Calculated properties

According to DD-PBE0 on HSE06 geometries, the complex formed by an interstitial F atom and O-site F in baddeleyite (ZrO2) (charge -1, spin 1/2, on the O site with 3 Zr at a mean 2.09 Å, about C1 symmetry, nucleus: Zr with 7 O at 2.07 to 2.32 Å, 3.37 Å from the atom with the most spin) (remark: hardly checked against measurements for such a metal; much of the isotropic part may be the PAW potential's error; the isotropic part is numerically unsure by about 3 MHz; the orbital term is left out, and may be large; the isotropic part lacks core polarization) has an isotropic ⁹¹Zr hyperfine coupling a of 15.7 MHz.